First-principles data

[hybrid DFT (HSE06)] alpha-alumina [R-3c], Y-Ca pair (Y_Al–Ca_Al), spin-1/2 center with charge 0 and roughly C1 symmetry: net spin on all the Al atoms = -0.02 electrons, net spin on all the Ca atoms = 0.00 electrons, net spin on all the O atoms = 1.01 electrons, net spin on all the Y atoms = 0.01 electrons
[r2SCAN on HSE06 geometries] rutile germanium dioxide [P42/mnm], vacancy-Al pair (V_O–Al_Ge), defect charge 0, electron spin 1/2, point symmetry close to C_2v (remark: this charge is never the stable one): net spin on all the Al atoms = 0.03 electrons, net spin on all the Ge atoms = 0.52 electrons, net spin on all the O atoms = 0.45 electrons
[PBEsol on HSE06 geometries] wurtzite aluminum nitride [P63mc], Zn-Ge pair (Zn_Al–Ge_Al), spin-1/2 center with charge +1 and roughly C1 symmetry: net spin on all the Al atoms = 0.02 electrons, net spin on all the Ge atoms = 0.00 electrons, net spin on all the N atoms = 0.92 electrons, net spin on all the Zn atoms = 0.06 electrons
[hybrid DFT (HSE06)] rutile tin dioxide, Al-Al pair (Al_Sn–Al_Sn), q = -1, S = 1/2, approximate Cs symmetry: net spin on all the Al atoms = -0.01 electrons, net spin on all the O atoms = 1.02 electrons, net spin on all the Sn atoms = -0.01 electrons
[hybrid DFT (HSE06)] HfO2 [Pca21], Al on Hf's site next to Ti on Hf's site, charge 0, spin 1/2, about C1 symmetry (remark: a lower, rearranged state exists; the electron may be partly the host's own): net spin on all the Al atoms = -0.01 electrons, net spin on all the Hf atoms = -0.01 electrons, net spin on all the O atoms = 1.03 electrons, net spin on all the Ti atoms = -0.01 electrons
[DD-PBE0 on HSE06 geometries] C-type yttrium oxide, Al dopant on an Y site, S = 1/2 center of charge -1 and roughly C1 symmetry, on the Y site coordinated by 6 O at 2.28 Å on average: net spin on all the Al atoms = 0.00 electrons, net spin on all the O atoms = 0.38 electrons, net spin on all the Y atoms = 0.61 electrons